Crystal & Symmetry & Case & Functional & Remark & Result \\
\hline
CrSiO3 & Pmma & spins 120° spiral & HSE06 & - & total magnetic moment per atom 0.00 Bohr magnetons per atom \\
K4Pt2Te3Se & Cm & - & AM05 & doubtful & CBM effective mass 0.40 m0 \\
cubic ZrAg3 & Pm-3m & - & r2SCAN+rVV10 & - & cell volume per atom 18.8 Å^3/atom \\
monoclinic GaBiTa2O8 & Cm & fixed InGaTa2O8 cell & PBEsol & - & theoretical direct gap E_g,dir 2.991 eV \\